DFT results

Crystal	Case	Functional	Remark	Result
dissociative electron attachment to gas-phase AcOH yielding CH₂C(O)OH⁻ + H	parent molecule: acetic acid	ωB97M-V//ωB97X-D3(BJ)	not checked against measurements	thermodynamic threshold energy at 0 K 2.43 eV
rock-salt MgO with 8 Be for Mg in 16 formula units	one quasi-random cell, stress-free	LDA	not checked against measurements; the rock-salt cell is probably only metastable	ΔE vs. 0.5 rocksalt MgO + 0.5 wurtzite BeO 489.4 meV per formula unit